First-principles data

## GaAl3O6 in R-3, electrons
HSE06 with spin–orbit coupling results
Seebeck coefficient at 600 K (doping 1e+18 per cm³): -459 μV/K
Seebeck coefficient at 600 K (doping 1e+19 per cm³): -264 μV/K
Seebeck coefficient at 600 K (doping 1e+20 per cm³): -100 μV/K

## BaPd(PO4)2 in C2/m, No. 12, electrons
HSE06 with spin–orbit coupling results
Seebeck coefficient at 600 K (doping 1e+18 per cm³): -752 μV/K
Seebeck coefficient at 600 K (doping 1e+19 per cm³): -554 μV/K
Seebeck coefficient at 600 K (doping 1e+20 per cm³): -356 μV/K
Seebeck coefficient at 600 K (doping 1e+21 per cm³): -160 μV/K